Simulation summary

At the rev-vdW-DF2 level, Cs7BiTe (Amm2) shows a cell volume per atom of 63.3 Å³/atom.
At the GGA-PBE level, Ba2Mo3ReP4 (P42/mcm) shows an E_form of -0.63 eV per atom.
According to r²SCAN, Na₃Bi₄Te₈ (P3̄m1) has a magnetic moment per atom of 0.00 μ_B/atom.
According to r²SCAN, Sr₃ThN₃ (Pm3̄m) has a cell volume per atom of 20.7 Å³/atom.
According to HSE06, Pb₃TiO₆ (I4mm) has a computed smallest direct gap of 2.60 eV.
According to r²SCAN, PbZn₄Sn₃O₁₂ (R3) has an ion-clamped dielectric constant (r²SCAN) of 4.75.
At the r2SCAN+rVV10 level, KAg₂ScCl₆ (P2₁) shows a computed smallest direct gap of 3.26 eV.
According to r²SCAN, the (10-10) surface of Ni2Ga2Ge (P-3m1) (no spin) has a WF of 4.46 eV.
According to r2SCAN+rVV10, CaAcTeI₃ (P2₁/m) has a cell volume per atom of 39.6 Å³/atom.
According to HSE06, MgGe₁₄MoO₃₂ (Cmmm) has a computed electronic band gap Eg with SOC included of 3.07 eV.
According to GGA-PBE, the (331) surface of SrCaPt (F-43m) has a specific surface energy of 0.55 J/m2.
At the GGA-PBE level, CsThRu4As4 (P4/mmm) shows a magnetic moment per atom of 0.00 μ_B/atom.